Calculated properties

Task: estimate the GGA-PBEsol result for NbTi2Hf2N5 (Imm2).
Answer: density 9.777 g/cm³, mean distance to the nearest neighbour 2.166 Å, lattice constant a 3.091 Å, lattice constant b 4.372 Å, lattice constant c 15.48 Å and mean distance from the Nb site to its 6 nearest neighbours 2.202 Å

Q: What does PET-OMat-S (machine-learned potential) give for Al3Ta3C5 (P63/mmc)?
A: The lowest optical phonon at the zone centre (negative if imaginary) is 37.93 cm⁻¹.